Computed values

* Ge(001)-(2×1):H surface, apart from the reacting sites, reaction SnH4(g) → SnH3* + H* (dissociative adsorption; SnH3 goes to the Sn atom and H to the Ge atom) at the two atoms of one dimer (bare Ge and bare Sn), A = 2.56 nm² per surface cell: HSE06-D3(BJ)//r2SCAN+rVV10 with a ωB97M-V cluster correction (remark: not checked against measurements) adsorption energy before reaction (negative if bound) -0.60 eV
* bond-breaking step SiH(CH3)3* → Si(CH3)3* + H* on oxygen-precovered ruthenium (0001), 9.8 O nm⁻², in-plane cell area 1.02 nm²: harmonic transition-state theory on r2SCAN+rVV10//rev-vdW-DF2 (remark: the same calculation in rev-vdW-DF2 missed its lab check on clean surfaces' barriers; may be too fast, as any rise to the separated fragments isn't counted) log10 k_fwd (s⁻¹) at 200 °C 10.0, log10 k_fwd (s⁻¹) at 300 °C 10.4, log10 k_fwd (s⁻¹) at 400 °C 10.6